First-principles data

Compound & Symmetry & Case & Method & Remark & Result \\
\hline
MoNb3Se8 & Pmm2 & (010) plane strained biaxially by +3%, remaining dimensions unchanged & rev-vdW-DF2 & doubtful & strain-induced change in total energy 19.76 meV/atom \\
ordered Sc0.5In0.5N & R-3m & ε_biax = +1% in the (0001) plane & PBE & - & strain-induced change in total energy 3.021 meV/atom; mean biaxial stress (tension positive) 3.993 GPa \\
Ag6AuPd & P4/mmm & -2% [001] uniaxial strain & SevenNet-0 (machine-learned potential) & - & strain-induced change in total energy 0.680 meV/atom; stress along the uniaxial loading direction (positive for tension) -0.602 GPa \\
hexagonal chromium disilicide & - & ε_biax = -0.75% in the (0001) plane & SevenNet-0 (machine-learned potential) & - & strain-induced change in total energy 1.161 meV/atom; mean biaxial stress (tension positive) -2.128 GPa \\
Cd2S3Zn & C2 & ε_biax = +1% in the (001) plane & PET-OMat-S+D3(BJ) (machine-learned potential) & - & strain-induced change in total energy 1.091 meV/atom; mean biaxial stress (tension positive) 0.756 GPa \\
ordered GaP0.375As0.625 & P2 & -1.5% [100] uniaxial strain & GFN1-xTB (tight binding) & - & strain-induced change in total energy 1.424 meV/atom; stress along the uniaxial loading direction (positive for tension) -1.353 GPa \\
Ga2N3Sc & P6_3mc & +2.4% [11-20] uniaxial strain & PBE & - & strain-induced change in total energy 4.608 meV/atom; stress along the uniaxial loading direction (positive for tension) 4.753 GPa \\
ordered PbSe0.125Te0.875 & C2/m & under uniaxial strain of +1.6% in the [010] direction, other dimensions fixed & GFN1-xTB (tight binding) & - & strain-induced change in total energy 3.884 meV/atom; stress along the uniaxial loading direction (positive for tension) 2.574 GPa \\